{"compound": "tetragonal Ga₂CuAsS₂", "space_group": "I-4m2", "system": "indium incorporated on the gallium sublattice (InGa), substituted fraction x = 1/10", "method": "r2SCAN meta-GGA", "median optical transition energy [eV]": 4.611}
{"compound": "monoclinic SnGeS₃", "space_group": "P2₁/c", "method": "r²SCAN+rVV10", "average distance between each S atom and its closest neighbour [Å]": 2.217}
{"compound": "hexagonal Ga₂Y", "space_group": "P6/mmm", "method": "DFT (PBEsol)", "bulk modulus B [GPa]": 82}
{"compound": "rhombohedral SnInI₃(11-20)", "space_group": "R-3", "system": "thickness t = 8.0 Å", "method": "SCAN", "ionization energy [eV]": 5.65}
{"compound": "Bi5Sb7", "system": "(010) film, about 13 Å thick ({11-20} on the underlying hexagonal axes), with Sn for the outermost Sb", "method": "HISS", "remark": "doubtful: this k-mesh is coarse for a metal", "work function Φ [eV]": 4.47}
{"compound": "Sn₃TeSe₈", "system": "2D sheet", "method": "DFT-LDA", "ionization energy [eV]": 5.66}
{"compound": "tetragonal ordered Sr₀.₇₅Ca₀.₂₅S(110)", "space_group": "P4/mmm", "system": "thickness t = 14.7 Å", "method": "HSE06 hybrid DFT", "mean nearest-neighbor separation [Å]": 2.913, "extent of the slab's atomic coordinates along the surface normal [Å]": 12.05, "shortest interatomic distance [Å]": 2.798}
{"compound": "orthorhombic Al₃B₂As₅", "space_group": "Imm2", "method": "DFT (PBEsol)", "cell volume per atom [Å³ per atom]": 18.8}
{"compound": "TaRu3", "space_group": "P63/mmc", "system": "(0001) surface, 8.7 Å film", "method": "r2SCAN meta-GGA", "work function Φ [eV]": 4.55}
{"compound": "orthorhombic K₂Te₃", "space_group": "Pnma", "system": "cesium incorporated on the potassium sublattice (CsK), substituted fraction x = 1/24", "method": "HSE06 hybrid DFT", "ΔE_sub [eV]": 0.00}
{"compound": "trigonal MoCrCN", "space_group": "P3m1", "method": "r²SCAN+rVV10", "DOS within ~0.2 eV of E_F [states/eV per atom]": 0.488, "average v_F [10⁵ m/s]": 4.184}
{"compound": "tetragonal AgTi₂", "space_group": "I4/mmm", "system": "iron incorporated on the titanium sublattice (FeTi), substituted fraction x = 1/18", "method": "DFT (PBEsol)", "ΔE_sub [eV]": 0.87}
{"compound": "cubic AlCuRhHf", "space_group": "F-43m", "method": "optPBE-vdW", "DOS within ~0.2 eV of E_F [states/eV per atom]": 0.595, "average v_F [10⁵ m/s]": 4.162}
{"compound": "monoclinic V₂WNbS₅Te₃", "space_group": "Pm", "method": "HSE06+D3(BJ)", "calculated E_g [eV]": 0.00}
{"compound": "monoclinic PtBaAs₂O₈", "space_group": "C2/m", "system": "bismuth incorporated on the arsenic sublattice (BiAs), substituted fraction x = 1/6", "method": "r²SCAN+D3(BJ)-ATM", "ΔE_sub [eV]": 3.18}
{"compound": "monoclinic ZnSr₂NAs(100)", "space_group": "P2₁/m", "system": "thickness t = 6.5 Å", "method": "HSE12s", "ionization energy [eV]": 2.55}
{"compound": "NbMoSi2C4", "space_group": "P3m1", "system": "Ta substituting for Mo, 1 in 4", "method": "r²SCAN+SOC", "DOS within ~0.4 eV of E_F [states/eV per atom]": 0.382}
{"compound": "rhombohedral AlGa₄N₂As₃(11-20)", "space_group": "R3m", "system": "thickness t = 7.3 Å", "method": "r2SCAN meta-GGA", "conduction band minimum below the vacuum level [eV]": 3.85}
{"compound": "monoclinic Ca₅Ba₄Se₃Te₆", "space_group": "C2", "method": "evGW0@PBEsol", "calculated E_g [eV]": 2.71}
{"compound": "LiO", "space_group": "Pnma", "system": "(001) surface, 12.3 Å film", "method": "HSE12s", "ionization energy [eV]": 5.29}
{"compound": "Pb8Sn2Se5Te5", "space_group": "P1", "system": "Sb substituting for Te (site 2 of 5), 1 in 10", "method": "DFT-LDA", "remark": "doubtful: it includes the strain energy of another functional's geometry", "ΔE_sub [eV]": 1.01}
{"compound": "orthorhombic ordered Cd₀.₅Hg₀.₅S(100)", "space_group": "Pna2₁", "system": "thickness t = 3.6 Å", "method": "DFT (PBEsol)", "ionization energy [eV]": 5.54}
{"compound": "tetragonal Al₃Sc₅(100)", "space_group": "I4/mmm", "system": "thickness t = 4.3 Å", "method": "r²SCAN+rVV10", "surface formation energy [J m⁻²]": 1.32}
{"compound": "tetragonal Sn₆Fe₄Y", "space_group": "I-42m", "method": "r2SCAN meta-GGA", "a [Å]": 6.886, "unit cell dimension c [Å]": 9.517, "D_calc [g cm⁻³]": 7.539, "mean nearest-neighbor separation [Å]": 2.607, "shortest interatomic distance [Å]": 2.415}